DFT results

At the PBE0-D4//rev-vdW-DF2 level, solid Pd(C11H5F6N2)(acac) (C11H5F6N2 has SMILES FC(F)(F)c1cc(C(F)(F)F)c(-c2ccccn2)[n-]1) (molecular crystal, space group P1̄, Z = 2 in the primitive cell) (remark: the same calculation in rev-vdW-DF2 missed its lab check on differences between like compounds) shows an E_sub (no ZPE or thermal corrections) of 143.7 kJ/mol, a latent heat of sublimation at 298 K of 138.7 kJ/mol and a ΔE_disp (D4 part of the static sublimation energy) of 147.7 kJ/mol.
At the PBE0-D4//rev-vdW-DF2 level, solid Fe(C14H8F6) (C14H8F6 has SMILES FC1(F)C(F)(F)C(F)([c-]2cccc2)C1(F)[c-]1cccc1) (molecular crystal, space group P21/c, 4 formula units per primitive cell) (remark: the same calculation in rev-vdW-DF2 missed its lab check on differences between like compounds) shows an E_sub (no ZPE or thermal corrections) of 84.8 kJ/mol, a latent heat of sublimation at 298 K of 79.8 kJ/mol and a ΔE_disp (D4 part of the static sublimation energy) of 93.3 kJ/mol.
At the r2SCAN-D4//rev-vdW-DF2 level, the sublimation Cu4(C6H14PSe2)4(s) → Cu4(C6H14PSe2)4(g) (C6H14PSe2 has SMILES CC(C)P(=[Se])([Se-])C(C)C) (molecular crystal, space group P21/c, 4 formula units per primitive cell) (remark: the same calculation in rev-vdW-DF2 missed its lab check on differences between like compounds) shows an E_sub (no ZPE or thermal corrections) of 203.5 kJ/mol, an approximate solid-to-gas enthalpy change at 298 K (static energy change − 2RT) of 198.5 kJ/mol and a ΔE_disp (D4 part of the static sublimation energy) of 152.1 kJ/mol.
According to rev-vdW-DF2, solid Ti(C15H39N4Si3)(NHtBu) (C15H39N4Si3 has SMILES C[Si](C)(C)[N-]CCN(CC[N-][Si](C)(C)C)CC[N-][Si](C)(C)C) (molecular crystal, space group Cc, 2 formula units per primitive cell, hypothetical packing copied from the Zr analogue, an ordered model of a disordered crystal) (remark: this method missed its lab check on differences between like compounds; this functional's sublimation energies depend on the pseudopotentials) has an E_sub (no ZPE or thermal corrections) of 138.9 kJ/mol, a latent heat of sublimation at 298 K of 136.3 kJ/mol, a negative of the intermolecular lattice energy of 144.6 kJ/mol and an energy change on relaxing an isolated molecule from its crystal geometry of -5.6 kJ/mol.
At the PBE0-D4//rev-vdW-DF2 level, the sublimation Ga2(NHtBu)2(NMe2)4(s) → Ga2(NHtBu)2(NMe2)4(g) (hypothetical molecular crystal built by substitution into the Al analogue's structure, P21/c, 2 f.u. per primitive cell) (remark: the same calculation in rev-vdW-DF2 missed its lab check on differences between like compounds) shows an E_sub (no ZPE or thermal corrections) of 114.5 kJ/mol, an approximate solid-to-gas enthalpy change at 298 K (static energy change − 2RT) of 109.5 kJ/mol and a ΔE_disp (D4 part of the static sublimation energy) of 133.6 kJ/mol.
According to rev-vdW-DF2, the sublimation 1/2 Mg2(C8H11N2)2(tBu)2(s) → MgC12H20N2(g) (C8H11N2 has SMILES CC(C)N=Cc1ccc[n-]1) (molecular crystal, space group P1̄, Z = 1 in the primitive cell) (remark: this method missed its lab check on differences between like compounds; this functional's sublimation energies depend on the pseudopotentials) has an E_sub (no ZPE or thermal corrections) of 141.7 kJ/mol and a latent heat of sublimation at 298 K of 137.5 kJ/mol.
According to PBE0-D4//rev-vdW-DF2, solid Fe(C11H19Si)2 (C11H19Si has SMILES CC1(C)C=C[C-]([Si](C)(C)C)C=C1) (molecular crystal, space group P21/c, Z = 8 in the primitive cell) (remark: the same calculation in rev-vdW-DF2 missed its lab check on differences between like compounds) has an E_sub (no ZPE or thermal corrections) of 106.6 kJ/mol, an approximate solid-to-gas enthalpy change at 298 K (static energy change − 2RT) of 101.6 kJ/mol and a ΔE_disp (D4 part of the static sublimation energy) of 131.8 kJ/mol.
At the r2SCAN-D4//rev-vdW-DF2 level, solid C4N4S4Si (SMILES S=C=N[Si](N=C=S)(N=C=S)N=C=S) (molecular crystal, space group I41/a, Z = 8 in the primitive cell) (remark: the same calculation in rev-vdW-DF2 missed its lab check on differences between like compounds) shows an E_sub (no ZPE or thermal corrections) of 107.6 kJ/mol, a latent heat of sublimation at 298 K of 103.4 kJ/mol and a ΔE_disp (D4 part of the static sublimation energy) of 64.2 kJ/mol.